Calculated properties

Crystal & Symmetry & Method & Result \\
\hline
MnIr2 & I4/mmm, tetragonal & r2SCAN & α_sol (flat surface) 31 %; daylight transmittance at a film thickness of 10 nm 9 %; plasmonic quality factor −ε1/ε2 at 633 nm 0.01; reflectance R at λ = 633 nm 66 %; mean interband contribution to Im ε between 800 and 2500 nm 64.2; spectrally averaged (700–1350 nm) volume-normalised absorption of a small nanosphere in water 2.9 μm² per μm³ \\
MnFeSn4 & I422 & r2SCAN & α_sol (flat surface) 36 %; daylight transmittance at a film thickness of 10 nm 12 %; plasmonic quality factor −ε1/ε2 at 633 nm 0.00; reflectance R at λ = 633 nm 62 % \\